DFT results

| Crystal | Space group | System | Method | Remark | Result |
|---|---|---|---|---|---|
| Ga3CoY4 | Pmm2 | neutral vacancy on the Ga sublattice (V_Ga) (site 1 of 3), 32 atoms per supercell | LDA | - | DOS within ~0.4 eV of EF 0.974 states/eV per atom |
| Hf2TaNbC4 | R-3m | neutral Ta vacancy, 32-atom cell, from the pure elements | HSE06 | doubtful: it includes the strain energy of another functional's geometry | defect formation enthalpy ΔHf 7.60 eV |
| ZnMgO2 | Pmma | - | r²SCAN | - | ΔHf -2.25 eV per atom |
| SrBiBS4 | P-1 | neutral S-on-Bi antisite, 28-atom cell, from the pure elements | HSE06 | doubtful: it includes the strain energy of another functional's geometry | defect formation enthalpy ΔHf 2.15 eV |
| orthorhombic FeB4 | - | (010) facet, 7.9 Å thick layer | PBEsol | - | work function 5.85 eV |
| Sn8Au5Ag3 | C2/m | - | r²SCAN | - | DOS within ~0.4 eV of EF 0.335 states/eV per atom; enthalpy of mixing ΔH_mix from the P63/mmc end members AuSn and AgSn -10.23 meV atom⁻¹ |
| AlPd12Mg3 | P4/mmm | neutral Al-on-Mg antisite defect (Al_Mg) (site 2 of 2), 32-atom supercell, elemental reference states | PBEsol | - | defect formation enthalpy ΔHf -0.73 eV |
| InLi2SbSe4 | I-4m2 | (100) facet, 13.9 Å thick layer | r²SCAN | - | mean nearest-neighbour (NN) spacing 2.697 Å; slab thickness between the outermost nuclei 11.68 Å; closest atom–atom distance 2.607 Å |
| LiRbCl2 | Cmcm | neutral vacancy on the Rb sublattice (V_Rb), 48 atoms per supercell | mTASK | doubtful | total spin magnetic moment of the cell 1 Bohr magnetons |
| Rh2YCa | P4/mmm | (110) facet, 9.5 Å thick layer | HSE03 | doubtful: it includes the strain energy of another functional's geometry | surface formation energy 1.22 J m⁻² |
| SnPbMgS3 | P3m1 | Al dopant on a Sn site (Al_Sn) (site 1 of 2), 1 in every 8 substituted | LDA | - | computed largest gap near EF 0.285 eV; computed HOMO-LUMO gap 0.000 eV |
| MgBaAsF | P4/nmm | (100) facet, 6.5 Å thick layer | r²SCAN | - | surface formation energy 0.85 J m⁻² |